## alpha-quartz SiO2 in P3221, Ge on Si's site next to interstitial Li, charge 0, spin 1/2, about C1 symmetry, nucleus: Si with 4 O at 1.61 to 1.63 Å, 3.3 Å from the atom with the most spin
HSE06 hybrid DFT results
remark: this charge is never the stable one; the isotropic part lacks core polarization
isotropic ²⁹Si hyperfine coupling a: -10.5 MHz
axial ²⁹Si hyperfine coupling b (A∥ = a + 2b): -0.64 MHz

## reaction MoH2(EtCp)2* → MoH2(cyclo[C(CH2CH2)CHCHCHCH])(EtCp)* + H* on Mo(110) precovered with 9.1 CO per nm², simulation cell of 1.75 nm² in the surface plane
r2SCAN+rVV10//rev-vdW-DF2 results
remark: the same calculation in rev-vdW-DF2 missed its lab check on clean surfaces' barriers; the barrier may be far too high, as the path may not begin at the reactant's lowest pose
energy of the transition state relative to the gas-phase reactant: -1.05 eV
energy of the transition state less that on the clean surface, both relative to the gas: 3.45 eV

## hydroxylated monoclinic ZrO2(-111), with 4.5 bridging OH per nm², N atom (bonded to 3 C, and to Zr of the surface) of intact adsorbed NEt3, coverage 0.75 per nm²
r2SCAN ΔSCF on r2SCAN+rVV10 geometries results
remark: not checked against measurements
core-level N 1s binding-energy shift (relative to N bonded to 3 C in gaseous NEt3): -0.17 eV
initial-state part of the N 1s shift (relative to N bonded to 3 C in gaseous NEt3): 1.16 eV
final-state (screening) part of the N 1s shift (relative to N bonded to 3 C in gaseous NEt3): -1.33 eV

## amorphous InGaZnO4 surface with 6.9 OH groups per nm², band of the scissor of SiH2 bonded to two O (mixed with the Si-O stretch of O bonded to Ga and Si; one mode per cell) at the reacting site after the step O-SiH3* + H2O → O-SiH2(OH)* + H2 (earlier: SiH3(NiPr2) binds at O-H and loses NiPr2 as HNiPr2), lateral cell size 1.2 nm²
r2SCAN+rVV10 results
remark: such values missed their lab check in r2SCAN+rVV10; one small patch, and a learned potential made the glass; the product may have lower forms
harmonic wavenumber: 1021 cm-1
harmonic wavenumber with D in place of H: 736 cm-1

## interface-adjacent H interstitial in the Si3N4/GaN(1-100) heterostructure, 3.4 Å inside a-Si3N4 from interface 2, coordinated by 1 N (q = +1) or 1 Si (q = -1)
TASK results
remark: one site in one model; a metastable level in HSE06; the H stays a proton, with its electrons on the stack's own atoms; the same calculation in HSE06 missed its lab check
transition level above valence band of GaN (0/-1): 2.22 eV

## MoC in P-6m2, interstitial Ni atom (Ni_i)
optB86b-vdW on r2SCAN geometries results
remark: not checked against measurements
solution energy (against bulk Ni): 4.96 eV

## gas-phase dissociation LaEt3 → LaEt2 + C2H5
ωB97M-V//ωB97X-D3(BJ) results
remark: not checked against measurements
bond dissociation energy at 0 K: 2.80 eV

## interstitial Pt in amorphous Al2O3, charge state +3, E_F at midgap, averaged over the lowest-energy site of each cell
r2SCAN meta-GGA results
remark: not checked against measurements; a learned potential made the glass
solution energy (against bulk Pt): 6.38 eV
solution energy (against a free Pt atom): 0.71 eV

## amorphous Ga2O3, O atom (bonded to 3 Ga; 3.65 Å from the defect) at interstitial H (charge -1; as a hydroxyl; nearest metals Ga at 2.5 Å, Ga at 2.5 Å, Ga at 2.7 Å, Ga at 3.2 Å and Ga at 3.2 Å)
r2SCAN meta-GGA results
remark: such values missed their lab check; a learned potential made the glass; metals trap two of the electrons
quadrupole coupling C_Q of ¹⁷O: 5.23 MHz
field-gradient asymmetry η: 0.09

## AlN(10-10) with one OH on each top Al and one H on each top N, with adsorbed CO, molecular adsorbate, areal density 1.08 nm⁻²
r2SCAN+rVV10 results
remark: not checked against measurements; the surface is metastable, as it has a lower form
adsorption energy (negative if bound): -0.20 eV

## alpha-Al2O3, Li dopant on an Al site (LiAl), overall spin moment 0 μB when the defect charge is 0, 1 μB when it is -1
HISS results
remark: this method missed its lab check
transition level above valence band (0/-1): 1.72 eV
transition level below conduction band (0/-1): 7.73 eV

## GaAs(110) with one OH on each surface Ga atom and one H on each surface As atom, Si atom (in Cl5Si2; bonded to 3 Cl and Si) of the adsorbed product of the step O-H* + Si2Cl6 → O-Si(SiCl3)Cl2* + HCl (SiCl3 = trichlorosilyl), θ = 0.74 nm⁻²
r2SCAN ΔSCF on r2SCAN+rVV10 geometries results
remark: its lab check passed, but had no case like this; the surface is metastable, as it has a lower form; the product may have lower forms
core-level Si 2p3/2 binding energy (from the vacuum level of the adsorbate-free surface, calibrated to one measured line): 107.93 eV

## CF3CHO adsorbed on Ir(100)
rev-vdW-DF2 results
remark: this method missed its lab check
adsorption energy (negative if bound): -1.42 eV
formation energy (against H2O(g), CH4(g), HF(g) and H2(g)): 3.38 eV

## interstitial O near the interface of SiO2 on Si(001), 0.4 Å into the Si from interface 1, bonded to 2 Si at charge +2, bonded to 2 Si at charge -2
HISS results
remark: one site in one model; one charge is only metastable; includes a wider rearrangement of the stack; the defect moves or rebonds away from this site; its depth differs with its charge; the same calculation in HSE06 missed its lab check
transition level above valence band of Si (+2/+1): -0.01 eV
transition level above valence band of Si (+2/0): -1.28 eV
transition level above valence band of Si (+1/0): -2.55 eV

## splitting of the silicon–nitrogen bond of Si(NH2)2-NH in the Si(NH2)2NH(SiH2NH)3 ring, a molecular model of silicon nitride, on reaction with HF2⁻ in water, extra explicit waters: 3, etchant: 1 M, mechanism: associative
PBE0-D3(BJ)/SMD//B3LYP-D4 results
remark: this method missed its lab check; the change with temperature is unreliable; probably overstates the barrier, as another protonated group would leave first; ωB97M-V's Si-N barriers are far below those from measured etch rates
log10 of the Eyring rate per bond in s⁻¹ (80 °C, 1 mol/L of etchant): 4.6

## Ni2Si in Pnma, Sb diffusion by exchange with a vacancy, Sb_Ni + V_Ni start, lowest-energy pair with Sb on the Si site, axes b < a < c
optB86b-vdW on r2SCAN geometries results
remark: not checked against measurements; the host rearranges differently round the pair and the lone vacancy
solute-vacancy binding energy (positive if they attract): 0.68 eV

## solute Hf at the Mo(110)/bcc-Ta(110) CSL heterointerface, most stable site, one solute atom per 0.63 nm², matched at 9:8 surface cells, rotated by 19.5°, Ta strained by 1.1% and 1.1%
r2SCAN meta-GGA results
remark: an idealized interface, with no sites tried inside the Ta; an atom of the conductor has entered the other material
shortest Hf-Mo distance from the solute: 2.76 Å
Bader charge of the Hf solute: 1.16 e
Voronoi volume of the Hf solute: 16.2 Å³

## gaseous YCl2(NMe2)⁻, doublet, anion of: dichloro(dimethylamido)yttrium
ωB97X-D3(BJ) results
Y-Cl distance (center to ligand): 2.529 Å
Y-N distance: 2.147 Å
Cl-Y-Cl angle: 117 degrees
smallest Cl-Y-N angle: 108 degrees
largest Cl-Y-N angle: 109 degrees

## Pca2_1 HfO2 (100) slab in vacuum (6 cation layers), polar axis c, 1×2 cell, bare, 1 Be for Hf and 1 O vacancy per 51 Å² cell, dopants in the middle layers
PBEsol on r2SCAN+rVV10 geometries results
remark: not checked against measurements; the doped film is only metastable; includes a rearrangement of a face
solution energy (taking up wurtzite BeO and giving off monoclinic HfO2): 1.961 eV per Be
magnitude of the change on doping in the vacuum-level step: 0.14 eV

## amorphous In-Ga-Zn oxide (In:Ga:Zn = 1:2:1), Ga atom (bonded to 5 O; 2.77 Å from the defect) (the higher in shift of 2 such) at interstitial H (charge +1; as a hydroxyl; nearest metals Ga at 2.3 Å, In at 2.6 Å, Ga at 2.8 Å, Ga at 2.8 Å and Ga at 2.9 Å)
r2SCAN meta-GGA results
remark: not checked against measurements; a learned potential made the glass; without the cell's charged background, about 0.2 eV higher per unit of positive charge; with the core hole its sign may differ
initial-state Ga 1s binding-energy shift (relative to its element's mean in the defect-free film): 0.42 eV
initial-state Ga 1s binding-energy shift (relative to the same atom without the defect): 0.16 eV

## interstitial Ir in amorphous Nb2O5, defect charge +2, energetically preferred site of each cell, arithmetic mean over cells
r2SCAN meta-GGA results
remark: this method missed its lab check; a learned potential made the glass; charge or spin leaves the guest in some cells
distance from Ir to its nearest atom: 2.01 Å

## m-HfO2, complex formed by a Nb dopant on a Hf site and a Si dopant on a Hf site (NbHf–SiHf), total magnetic moment 2 μB for q = -1 and 1 μB for q = -2, metastable configuration at q = -2
DD-r2SCAN results
remark: from an extrapolated curve; such barriers missed their lab check, and real ones can be far lower
classical capture barrier from the configuration-coordinate curves (electron capture at charge -1): 0.02 eV
Marcus capture barrier (electron capture at charge -1): 0.03 eV

## a-InGaO (In:Ga = 1:1), O atom (bonded to 1 In and 2 Ga; 2.01 Å from the defect) at an O vacancy holding two H (charge 0; as two H on metals; the missing O was bonded to 3 Ga; nearest metals Ga at 1.6 Å, Ga at 2.1 Å, Ga at 2.4 Å, In at 3.3 Å and Ga at 3.4 Å)
HSE06 on r2SCAN geometries results
remark: such values missed their lab check; a learned potential made the glass; includes a lasting rearrangement of the glass
quadrupole coupling C_Q of ¹⁷O: 5.92 MHz

## Ge in Fd-3m, interstitial He at the Lomer edge dislocation, Burgers vector 1/2⟨110⟩, line along ⟨110⟩, glide plane (001), core structure: 5/7 ring, one defect per 16.1 Å of line
r2SCAN meta-GGA results
remark: this method missed its lab check in Si; the clean dislocation would itself be charged; the crystal between the cell's cores is strongly sheared
binding energy to the dislocation (positive if they attract, charge 0): 0.56 eV